With DFT (LDA), we obtain for Al$_3$PAs$_2$ (No. 119) (remark: doubtful) an electron effective mass m* of 0.32 m₀.
With TASK, we obtain for PCl$_2$Br (No. 1) an electron effective mass m* of 0.52 m₀.
Calculations on defect zincblende Si$_3$P$_4$ with LMBJ yield an electron effective mass m* of 0.40 m₀.
With TASK, we obtain for CsRbTe (No. 129) an electron effective mass m* of 0.39 m₀.
Calculations on HfAuIn (No. 216) with DFT-PBEsol yield an electron effective mass m* of 0.30 m₀.
With r2SCAN+rVV10, we obtain for CsTaTeO$_6$ (No. 149) an electron effective mass m* of 0.65 m₀.
Calculations on BaCd$_2$O$_3$ (No. 164) with optPBE-vdW yield an electron effective mass m* of 0.24 m₀.
With DFT-HSE06, we obtain for Mn1 O6 Sr2 W1 (I4/m) (remark: not the ground state) an electron effective mass m* of 0.84 m₀.
With vdW-DF2, we obtain for Sb$_2$S$_2$Te (No. 160) an electron effective mass m* of 0.33 m₀.
Calculations on MgTlInZnF6 (F-43m) with DFT-HSE06 yield an electron effective mass m* of 0.44 m₀.
With HSE06+D3(BJ), we obtain for Mo$_3$S$_3$Se$_2$Te (No. 8) (remark: doubtful) an electron effective mass m* of 0.50 m₀.
With DFT-r2SCAN, we obtain for AgHgBiF$_6$ (No. 143) an electron effective mass m* of 2.24 m₀.
With DFT-r2SCAN, we obtain for Ba2SnPbO6 (R3) an electron effective mass m* of 0.47 m₀.
Calculations on Ba$_2$TlO$_3$Br (No. 129) with r2SCAN+D3(BJ) yield an electron effective mass m* of 0.29 m₀.
Calculations on Sc$_2$SnSe$_4$ (No. 12) with optB88-vdW (remark: doubtful: the gap is so narrow that the bands may be inverted) yield an electron effective mass m* of 0.38 m₀.
With HLE16, we obtain for KLuRuH$_6$ (No. 216) an electron effective mass m* of 0.80 m₀.
Calculations on RbNaZn$_2$P$_2$ (No. 99) with DFT-PBEsol yield an electron effective mass m* of 0.11 m₀.
With DFT-r2SCAN, we obtain for CsNa4H5 (C2/m) an electron effective mass m* of 0.79 m₀.
Calculations on Cd4BeSeTe4 (R3m) with DFT-r2SCAN yield an electron effective mass m* of 0.13 m₀.
Calculations on ordered In$_{0.8}$Al$_{0.2}$P (No. 44) with DFT-PBEsol yield an electron effective mass m* of 0.08 m₀.
Calculations on CsRb2InBr4 (P2/m) with optB88-vdW yield an electron effective mass m* of 0.62 m₀.
With DFT-PBEsol, we obtain for ScZn$_3$AlO$_6$ (No. 160) an electron effective mass m* of 0.32 m₀.
Calculations on CaAl$_2$P$_2$ (No. 166) with N12-SX yield an electron effective mass m* of 0.35 m₀.
With DFT-HSE06, we obtain for Au$_2$ZnGeSe$_4$ (No. 82) (remark: doubtful: the gap is so narrow that the bands may be inverted) an electron effective mass m* of 0.03 m₀.